Calculated properties

Formula, Space group, System, Method, Remark, Result
bond cleavage in adsorbed SiI2OH yielding SiIOH* + I* on the Mo/Si termination of tetragonal MoSi2(110), -, -, optB88-vdW//rev-vdW-DF2, the same calculation in rev-vdW-DF2 missed its lab check; the top lies below the separated reactants or products, activation energy from the adsorbed reactant 0.07 eV
PbTiO3(001) thin-film capacitor (polar tetragonal P4mm phase) with VN(001) electrodes at zero bias (short circuit), -, "16 cation planes thick, ending in TiO2 below and PbO above, rock-salt VN strained to fit the film, abrupt single-domain model, polarized toward the top interface", r²SCAN+rVV10, "not checked against measurements; the electrode is strained by up to 5.3%; sensitive to spin; carriers spilled into the film in r2SCAN+rVV10, so barriers and fields reflect a pinned band edge, not the interface", D (mid-film) 90.0 μC cm⁻²
Ti36Si24N40 in amorphous form, -, amorphized by a melt-quench cycle, r²SCAN on PBEsol geometries, not fully relaxed; a learned potential made the glass, D(E_F) 0.41 states/(eV atom)
H-terminated Ge(111) with one H per top-layer Ge atom, -, "etch step (*Ge)3Ge(NH2) + HCl(g) → (*Ge)2GeCl(NH2) + *GeH (HCl breaking the Ge-Ge back bond), 1.25 nm² supercell", transition-state theory on r²SCAN+rVV10, this method missed its lab check on barriers; a higher saddle may lie on the way, "log10 of the rate per empty site in s⁻¹ for gas-phase reactant at 1 Torr crossing the barrier at 25 °C -18.8; log10 of the rate per empty site in s⁻¹ for gas-phase reactant at 1 Torr crossing the barrier at 250 °C -9.7; log10 of the rate per empty site in s⁻¹ for gas-phase reactant at 1 Torr crossing the barrier at 600 °C -4.7; log10 of the unimolecular rate constant in s⁻¹ at 25 °C, adsorbed state to transition state -18.1; log10 of the unimolecular rate constant in s⁻¹ at 250 °C, adsorbed state to transition state -4.7; log10 of the unimolecular rate constant in s⁻¹ at 600 °C, adsorbed state to transition state 2.5"
"hydroxylated α-Al2O3(0001), with 15.3 bridging OH per nm²", -, "reaction O-H* + SiMe2(OMe)2 → O-SiMe2(OMe)* + MeOH (first ligand exchange), 1.37 nm² cell", transition-state theory on rev-vdW-DF2//r²SCAN+rVV10, r2SCAN+rVV10 missed its lab check on barriers; a higher saddle may lie on the way, common logarithm of the rate coefficient in s⁻¹ for reaction from the adsorbed state at T = 100 °C -2.1; common logarithm of the rate coefficient in s⁻¹ for reaction from the adsorbed state at T = 200 °C 1.1; common logarithm of the rate coefficient in s⁻¹ for reaction from the adsorbed state at T = 300 °C 3.1; common logarithm of the rate coefficient in s⁻¹ for reaction from the adsorbed state at T = 400 °C 4.6
elementary step CH3OH* → CH2OH* + H* on CO-covered Rh(211) with 9.4 preadsorbed CO per nm², -, supercell area of 1.07 nm², rev-vdW-DF2, "this method missed its lab check on clean surfaces' barriers; the barrier may be far too high, as the path may not begin at the reactant's lowest pose; any barrier to entering the layer is left out", "transition-state level on the energy profile, with the gas-phase reactant as zero 0.19 eV"
clean Au(111), -, "ordered monolayer of the amine C8H19N (R-NH2 → RNH2*, R = octyl), packing density 5.49 molecules/nm², 2 per supercell", rev-vdW-DF2, without the herringbone reconstruction; not every molecule is bonded to the surface, "tail gauche bond count 0 per cell; average number of bonds between adsorbate and surface, N_b 0.5 per molecule; length of the bond between the molecule's nitrogen atom and the surface gold atom 2.37 Å"
normal-density SiO2 continuous random network generated by bond switching, -, "reaction Si-O + HBr → Si-Br + H-O of one molecule with one Si-O bond, one representative site, d(Si–O) = 1.6 Å, ∠Si–O–Si = 155°, attacked Si bound to 4 O, leaving O to 2 Si", PBE0-D3(BJ) on r²SCAN+rVV10 geometries, not checked against measurements; the glass is a bond-switching model, energy of the pre-reaction complex relative to the gas-phase molecule and the bare glass 0.45 eV
short-circuited Mo(110)/ZrO2(001)/Mo(110) capacitor with a polar Pca2_1 film, -, "8 cation planes thick, bcc Mo strained to fit the film, abrupt single-domain model, polarization counted from cubic fluorite, with 1/2 O added for each outermost cation at its top interface, at the top electrode", PBEsol with a finer k-mesh on r²SCAN+rVV10 geometries, the same calculation in r2SCAN+rVV10 missed its lab check; includes any change in the interface's bonding, n-type SBH difference between polarization states (away from minus toward the electrode) -0.13 eV
beta-Ga2O3, C2/m, "Mg on Ga's site next to Si on Ga's site, charge +1, spin 1/2, on the Ga site with 4 O at a mean 1.84 Å and the Ga site with 6 O at a mean 2.00 Å, about C1 symmetry, nucleus: Ga with 4 O at 1.83 to 1.87 Å, 4.36 Å from the atom with the most spin", DD-PBE0 on HSE06 geometries, -, integrated spin magnetization in the atom's Voronoi volume 0.001 electrons
monoclinic HfO2, P21/c, "In on Hf's site next to Sn on Hf's site, charge 0, spin 1/2, about C1 symmetry, nucleus: Hf with 7 O at 2.04 to 2.22 Å, 2.22 Å from the atom with the most spin", HSE06 hybrid DFT, "a lower, rearranged state exists", integrated spin magnetization in the atom's Voronoi volume -0.012 electrons; N_p↑ − N_p↓ in the atom's PAW sphere -0.001 electrons; atomic d spin population ρ_d (PAW sphere) -0.012 electrons
InGaZnO4, No. 10, "substitutional tungsten impurity at the gallium site, Ga and Zn ordered in rows, charge +1, spin 1, about Cs symmetry, nucleus: Ga with 5 O at 1.86 to 2.17 Å, 3.36 Å from the atom with the most spin, mean of 2 alike", r²SCAN on HSE06 geometries, the isotropic part lacks core polarization; in a test radical the isotropic part was over 25% off the all-electron value, ⁶⁹Ga isotropic hyperfine coupling 27.0 MHz; ⁶⁹Ga anisotropic hyperfine parameter b (A∥ = a + 2b) 0.62 MHz
the reaction Ni(CH2CHCH2)(Cp)* → Ni(cyclo[CCHCHCHCH])(CH2CHCH2)* + H* on Ni-terminated δ-Ni2Si(100) (axes b < a < c) precovered with 4.8 I per nm², -, 1.05 nm² cell, optB88-vdW//rev-vdW-DF2, "the same calculation in rev-vdW-DF2 missed its lab check on clean surfaces' barriers; the layer rearranges into a higher form than its reference, and a lower one may exist", "activation energy from the adsorbed reactant 1.88 eV; transition-state level on the energy profile, with the gas-phase reactant as zero 0.83 eV"
the reaction Al(C2H5)(CH3)* → Al(CH3)* + C2H5* on Al-terminated D023-ZrAl3(110), -, -, optB88-vdW//rev-vdW-DF2, the same calculation in rev-vdW-DF2 missed its lab check; the top lies below the separated reactants or products, activation energy from the adsorbed reactant -0.01 eV
MgO, -, "gallium–vacancy defect pair (Ga_Mg–v_Mg), charge-state-specific ground-state geometry", DD-r²SCAN, not checked against measurements, "lowest principal value of the defect elastic dipole, q = -1, Fermi energy at the valence-band maximum (expansion positive) -0.7 eV; intermediate principal component of the defect elastic dipole in charge state -1, Fermi energy at the valence-band maximum, positive for a defect that expands the host 0.9 eV; elastic dipole tensor, max. principal value (q = -1, E_F at VBM, > 0 for expansion) 1.1 eV"
iodine-assisted abstraction NH3* + I* → NH2* + HI* on Mo(321) precovered with 6.3 I per nm², -, supercell area of 1.11 nm², optB88-vdW//rev-vdW-DF2, the same calculation in rev-vdW-DF2 missed its lab check on clean surfaces' barriers; an adsorbed state may be short-lived, activation energy of the reverse reaction from the separately adsorbed products 0.87 eV
BN, F-43m, "Si on B's site next to a vacancy of B, charge +1, spin 3/2, about Cs symmetry, nucleus: B with 4 N at 1.53 to 1.58 Å, 3.1 Å from the atom with the most spin, mean of 4 alike", r²SCAN on HSE06 geometries, in a test radical the isotropic part was over 25% off the all-electron value, isotropic ¹¹B hyperfine coupling constant -7.81 MHz; dipolar hyperfine coupling T of ¹¹B (A∥ = a_iso + 2T) 1.01 MHz
a-InGaZnO (In:Ga:Zn = 2:1:2), -, "O atom (neighbours Zn at 1.92 Å (which has 4 O), Zn at 2.00 Å (4 O), In at 2.09 Å (5 O), Zn at 2.50 Å (4 O); 3.13 Å from the defect) at interstitial H (charge -1; as H on metal; nearest metals Zn at 1.6 Å, Ga at 2.9 Å, In at 3.0 Å, Zn at 3.0 Å and In at 3.5 Å)", LAK on r²SCAN geometries, "such values missed their lab check; a learned potential made the glass; usually not the lowest form at this charge; the sign means little, as η is near 1", ¹⁷O QCC (C_Q) -3.28 MHz; EFG tensor asymmetry 0.89
Si, -, "indium–sulfur defect pair (In_Si–S_Si), charge 0, spin 1/2, about C3v symmetry, nucleus: Si with 4 Si at 2.35 to 2.36 Å, 5.86 Å from the atom with the most spin, mean of 3 alike", PBEsol on HSE06 geometries, probably depends on the cell's size; the isotropic part lacks core polarization, Si-29 contact hyperfine constant -18.8 MHz; ²⁹Si anisotropic hyperfine parameter b (with A∥ = a + 2b) -0.28 MHz
a-InGaZnO (In:Ga:Zn = 1:4:1), -, "O atom (bonded to 2 Ga and 1 Zn; 3.25 Å from the defect) at an O vacancy (charge +2; the missing O was bonded to 3 Ga; nearest metals Ga at 1.7 Å, Ga at 2.3 Å, Ga at 2.3 Å, Ga at 3.4 Å and Ga at 3.6 Å)", HSE06 on r²SCAN geometries, such values missed their lab check; a learned potential made the glass, ¹⁷O QCC (C_Q) -5.04 MHz
InAs, No. 216, "uniaxial tension along [100] superimposed on a constant hydrostatic tensile stress of 2 GPa, other stress components relaxed, stress and strain relative to the hydrostatic state", r2SCAN meta-GGA, -, dilatation at 15% applied strain in tension 6.8 %; dilatation at 17.5% applied strain in tension 8.2 %; dilatation at 20% applied strain in tension 9.8 %; dilatation at 22.5% applied strain in tension 11.3 %; dilatation at 25% applied strain in tension 12.9 %; dilatation at 27.5% applied strain in tension 14.5 %
Ge4SeS3, No. 2, "substitutional rhenium impurity at the germanium site, ordered alloy, Wyckoff 2i, site coordination 2 S + 1 Se, d_avg = 2.48 Å", HSE06 hybrid DFT, -, "maximum stable charge state, q_max 1 e; lowest stable charge state q -1 e"
monoclinic ZrO2, P21/c, "Ga on Zr's site, charge +1, spin 1, about C1 symmetry, nucleus: Zr with 7 O at 2.06 to 2.27 Å, 3.72 Å from the atom with the most spin", r²SCAN on HSE06 geometries, "a lower, rearranged state exists; the isotropic part lacks core polarization; in a test radical the isotropic part was over 25% off the all-electron value", "b(⁹¹Zr) (axial hf coupling, A∥ = a + 2b) -0.31 MHz"
a-InGaZnO (In:Ga:Zn = 1:3:6), -, "O atom (bonded to 1 Ga and 3 Zn; 3.18 Å from the defect) at an O vacancy (charge +2; the missing O was bonded to 1 Ga and 3 Zn; nearest metals Zn at 2.3 Å, Zn at 2.5 Å, Zn at 2.6 Å, Ga at 2.8 Å and Zn at 3.2 Å)", r2SCAN meta-GGA, such values missed their lab check; a learned potential made the glass; includes a lasting rearrangement of the glass, ¹⁷O QCC (C_Q) -3.40 MHz; EFG tensor asymmetry 0.42
(2×2)-O_hcp/Ru(0001) at θ_O = 0.25, -, "surface Ru atom (bonded to O and 9 Ru, and to Zn of the adsorbate; 1.1 Å below the adsorbate-free surface's top heavy atom; one of 3 alike) beside reacted ZnMe2 (split into CH3Zn (on Ru) and CH3 (on Ru)), adsorbed at a surface density of 0.99 × 10¹⁴ per cm²", PBEsol ΔSCF on r²SCAN+rVV10 geometries, "its lab check passed, but had no case like this; other products may be lower", "Ru 3d5/2 core-level binding energy (CLBE, Fermi-level reference, aligned to one measured peak) 280.00 eV; ruthenium 3d5/2 core-electron binding energy shift (ΔCEBE) from the same level in the substrate 0.00 eV"
surface reaction cod* + O* → cyclo[CCH2CH2CHCHCH2CH2CH]* + OH* on the (100) facet of Ir, -, "cod: 1,5-cyclooctadiene", harmonic transition-state theory on optB88-vdW//rev-vdW-DF2, the same calculation in rev-vdW-DF2 missed its lab check on barriers, "log10 k_fwd (s⁻¹ per site, unit coverages) at 200 °C 5.4; log10 k_fwd (s⁻¹ per site, unit coverages) at 300 °C 6.7; log10 k_fwd (s⁻¹ per site, unit coverages) at 400 °C 7.6; log10 of the reverse rate constant in s⁻¹ at 300 °C, per site at unit coverages 5.3"
tetragonal (P42/nmc) ZrO2 with Ho on 18.8% of the cation sites and compensating vacancies on 4.69% of the O sites, -, "stress-free, one quasi-random Zr26Ho6O61 cell", r2SCAN meta-GGA, "the same calculation in r2SCAN+rVV10 missed its lab check; the tetragonal cell is distorted, and is tetragonal only on average; nearer to cubic than to tetragonal", "ε_r^S (static, mean) 33.0; smallest eigenvalue of the static ε_r tensor at zero strain change 29.7; intermediate principal static dielectric constant (strain-clamped) 32.5; maximum principal value of the clamped static dielectric tensor (constant strain) 36.7"
β-Si3N4(0001) with 6.0 NH2 and 6.0 NH per nm², -, "band of the symmetric N-H stretch of hydrogen-bonded NH2 bonded to Hf and Si (one mode per cell) at the reacting site before the step N-H* + N-HfCl3* → (N)2HfCl2* + HCl (earlier: HfCl4 binds at N-H and loses Cl as HCl), 1.5 nm² cell", r²SCAN+rVV10, such values missed their lab check in r2SCAN+rVV10, "band position (harmonic approximation) 3378 cm⁻¹; harmonic freq. (deuterated, H → D) 2446 cm⁻¹"
a-InGaZnO (In:Ga:Zn = 5:1:6), -, "In atom (bonded to 6 O at 2.11 to 2.30 Å), defect-free quenched configuration #6", r2SCAN meta-GGA, "such values missed their lab check, which had only other elements; a learned potential made the glass", C_Q(¹¹⁵In) -199 MHz; EFG tensor asymmetry 0.62
an As vacancy near the interface of pseudomorphic Al0.25Ga0.75As on GaAs(001), -, "2.1 Å into the Al0.25Ga0.75As from interface 1, at a site bonded to 1 Al + 3 Ga", HSE06 hybrid DFT, one site in one model; not converged with the cell's size; this method missed its lab check; includes rebonding, "1D configuration coordinate offset ΔQ, charge states +1/-1 10.4 amu^½ Å"
a-InGaZnO (In:Ga:Zn = 1:3:2), -, "In atom (with a share of the trapped electrons; neighbours O at 2.11, 2.22, 2.35, 2.45 and 2.49 Å; nearest metal In at 2.74 Å; 5.95 Å from the defect) at interstitial H (charge -1; as a hydroxyl; nearest metals Ga at 2.3 Å, Zn at 2.5 Å, Zn at 3.0 Å, In at 3.2 Å and Zn at 3.4 Å)", r2SCAN meta-GGA, "such values missed their lab check, which had only other elements; a learned potential made the glass; metals trap two of the electrons, and in HSE06 such forms are almost never as stable as charge +1", C_Q(¹¹⁵In) -418 MHz; EFG tensor asymmetry 0.76
Rh(CH2CHCH2)(CO)2 adsorbed on Si-terminated MnP-type RhSi(011) (axes b < a < c) precovered with 7.6 I per nm², -, supercell area of 1.58 nm², r²SCAN+rVV10//rev-vdW-DF2, the same calculation in rev-vdW-DF2 missed its lab check on clean surfaces; an adsorbed state may be short-lived; it binds differently on the clean surface, "E_ads − E_ads(clean surface), positive if weaker 2.44 eV"